DFT results

beta-As2Te3 by perturbation theory (r2SCAN) → electronic permittivity, as AMSET was given it 46.8
Cd2TeSe [P-4m2], temperature: 300, bands: hse06, carriers: electrons, doping: 19 by perturbation theory (r2SCAN) → electronic permittivity, as AMSET was given it 7.1
CsPN2 [C2/c] by perturbation theory (r2SCAN) → electronic permittivity, as AMSET was given it 3.1
In2AgPSe2 [I-4m2] by perturbation theory (r2SCAN) → electronic permittivity, as AMSET was given it 9.1
ZnGeAsP [Cc], temperature: 600, bands: hse06, carriers: electrons, doping: 19 by perturbation theory (r2SCAN) → electronic permittivity, as AMSET was given it 11.8
BeZnSn2As4 [I-4] by perturbation theory (r2SCAN) → electronic permittivity, as AMSET was given it 12.4
SnMg2GeAs4 [I-4] by perturbation theory (r2SCAN) → electronic permittivity, as AMSET was given it 9.9
Sb2Te3 [Pnma], temperature: 600, bands: hse06, carriers: electrons, doping: 19 by perturbation theory (r2SCAN) → electronic permittivity, as AMSET was given it 24.7
GaMg2AgSe4 [I-42m] by perturbation theory (r2SCAN) → electronic permittivity, as AMSET was given it 5.5
In4Se3S [P63mc] by perturbation theory (r2SCAN) → electronic permittivity, as AMSET was given it 6.9
In2BaAs2 [P2/m] by perturbation theory (r2SCAN) → electronic permittivity, as AMSET was given it 12.1
CdLa2O4 [Fd-3m] by perturbation theory (r2SCAN) → electronic permittivity, as AMSET was given it 4.1
MgCdSeS [Pna21], temperature: 600, bands: hse06, carriers: electrons, doping: 19 by perturbation theory (r2SCAN) → electronic permittivity, as AMSET was given it 4.8
defect chalcopyrite In2ZnTe4 by perturbation theory (r2SCAN) → electronic permittivity, as AMSET was given it 8.7
LuZn3N3 [P63/mmc] by perturbation theory (r2SCAN) → electronic permittivity, as AMSET was given it 7.6
MgCdSi2P4 [I-4] by perturbation theory (r2SCAN) → electronic permittivity, as AMSET was given it 8.6